Calculated properties

r2SCAN meta-GGA predicts that Ca2Mn2O2SeS [Cm, #8] has a DOS effective mass md* of the conduction band of 0.82 m0, an effective density of states for electrons at T = 300 K of 1.9e+19 cm^-3, an energy offset of the next same-spin conduction band of 0.20 eV, a mh* of 3.2 m0, a density of states effective mass of holes of 4.2 m0 and an effective DOS Nv (T = 300 K) of 2.2e+20 cm^-3. r2SCAN+rVV10 gives GdHI [R-3m, #166] a Gd spin moment magnitude (with SOC) of 6.88 μB.